DFT results

With DFT (PBEsol), we obtain for Na₂Zn₂AsP (P6̄m2) a density of 3.80 g/cm3.
With r2SCAN+rVV10, we obtain for BaSi₃ (P2₁/m) a density of 3.81 g/cm3, an E_hull (compound itself excluded from the hull) of 90 meV/atom, a cohesive energy of the solid of 4.43 eV/atom and a total density of states (TDOS) at EF of 0.23 per eV per atom.
Calculations on CsNaPdP₂ (Cmcm) with r2SCAN+rVV10 yield a density of 4.34 g/cm3 and a cohesive energy of the solid of 3.31 eV/atom.
With DFT (r2SCAN), we obtain for SrPt₂Si₂ (P4/nmm) a density of 9.68 g/cm3, an E_hull (compound itself excluded from the hull) of 29 meV/atom, a cohesive energy of the solid of 5.47 eV/atom and a total density of states (TDOS) at EF of 0.41 per eV per atom.
Calculations on LiCdInS2 (R3m) with DFT (PBEsol) yield a density of 4.63 g/cm3.
With r2SCAN+rVV10, we obtain for Rb₂CaH₄ (I4/mmm) a density of 2.45 g/cm3, an E_hull (compound itself excluded from the hull) of 7 meV/atom and a cohesive energy of the solid of 2.34 eV/atom.
With DFT (r2SCAN), we obtain for barium hexafluorostannate (R3̄) a density of 5.26 g/cm3, an E_hull (compound itself excluded from the hull) of -105 meV/atom and a cohesive energy of the solid of 4.69 eV/atom.
With DFT (r2SCAN), we obtain for NaCaBO₃ (C2/m) a density of 2.74 g/cm3, an E_hull (compound itself excluded from the hull) of 47 meV/atom and a cohesive energy of the solid of 5.71 eV/atom.
With r2SCAN+rVV10, we obtain for BaPtAs (P6₃/mmc) a density of 8.80 g/cm3, a cohesive energy of the solid of 4.92 eV/atom and a total density of states (TDOS) at EF of 0.785 per eV per atom.
With r2SCAN+D4, we obtain for gold(I) iodide (P4₂/ncm) a density of 8.19 g/cm3 and an E_hull (compound itself excluded from the hull) of -10 meV/atom. As measured, it has a density of 8.25 g/cm³ (tetragonal).
With vdW-DF-cx, we obtain for AgAu₂Br₃ (Cmme) a density of 7.75 g/cm3 and an E_hull (compound itself excluded from the hull) of 35 meV/atom.
With DFT (r2SCAN), we obtain for CuC₄N₃ (Ima2) a density of 2.24 g/cm3, an E_hull (compound itself excluded from the hull) of 432 meV/atom and a cohesive energy of the solid of 5.66 eV/atom.
Calculations on AlB2-type scandium diboride with DFT (r2SCAN) yield a density of 3.67 g/cm3, an E_hull (compound itself excluded from the hull) of -463 meV/atom, a cohesive energy of the solid of 6.37 eV/atom and a total density of states (TDOS) at EF of 0.28 per eV per atom. Experimentally, ScB2 (P6/mmm) has a density of 3.67 g/cm³ (hexagonal, theoretical density).
Calculations on Na₃TlF₆ (R3) with DFT (r2SCAN) yield a density of 4.50 g/cm3, an E_hull (compound itself excluded from the hull) of 3 meV/atom and a cohesive energy of the solid of 3.67 eV/atom.
With r2SCAN+rVV10, we obtain for CsBiHgSe₃ (Cmcm) a density of 6.79 g/cm3, an E_hull (compound itself excluded from the hull) of 9 meV/atom and a cohesive energy of the solid of 2.74 eV/atom.
Calculations on lanthanum dicarbide (Cmcm) with DFT (r2SCAN) yield a density of 6.20 g/cm3, an E_hull (compound itself excluded from the hull) of 107 meV/atom, a cohesive energy of the solid of 6.60 eV/atom and a total density of states (TDOS) at EF of 0.21 per eV per atom. Measurements on LaC2 (CaC2 type, I4/mmm) find a density of 5290 kg/m³, or 5.29 g/cm³.
With r2SCAN+rVV10, we obtain for NaNbS₃ (R3c) a density of 3.29 g/cm3, an E_hull (compound itself excluded from the hull) of 136 meV/atom and a cohesive energy of the solid of 4.51 eV/atom.
Calculations on P₂Se₂S (P1) with r2SCAN+D4 yield a density of 3.29 g/cm3 and an E_hull (compound itself excluded from the hull) of 19 meV/atom.
Calculations on TiTc₃ (I4/mmm) with DFT (r2SCAN) yield a density of 9.77 g/cm3, an E_hull (compound itself excluded from the hull) of 55 meV/atom, a cohesive energy of the solid of 6.13 eV/atom and a total density of states (TDOS) at EF of 0.86 per eV per atom.
With r2SCAN+rVV10, we obtain for BiPtSe (P2₁3) a density of 11.83 g/cm3, an E_hull (compound itself excluded from the hull) of -32 meV/atom, a cohesive energy of the solid of 4.18 eV/atom and a total density of states (TDOS) at EF of 0.46 per eV per atom.
With DFT (r2SCAN), we obtain for Y₂PdGe₃ (P6/mmm) a density of 6.74 g/cm3, an E_hull (compound itself excluded from the hull) of 6 meV/atom, a cohesive energy of the solid of 4.88 eV/atom and a total density of states (TDOS) at EF of 0.33 per eV per atom.
Calculations on Pd₂O₃F₂ (C2/m) with DFT (r2SCAN) yield a density of 6.31 g/cm3, an E_hull (compound itself excluded from the hull) of 70 meV/atom and a cohesive energy of the solid of 3.40 eV/atom.
With r2SCAN+rVV10, we obtain for Cs₂SeF₆ (P3̄m1) a density of 4.63 g/cm3, an E_hull (compound itself excluded from the hull) of -12 meV/atom and a cohesive energy of the solid of 3.53 eV/atom.
With r2SCAN+rVV10, we obtain for NaCaBi (P6₃/mmc) a density of 5.12 g/cm3, an E_hull (compound itself excluded from the hull) of 11 meV/atom, a cohesive energy of the solid of 2.79 eV/atom and a total density of states (TDOS) at EF of 0.00 per eV per atom.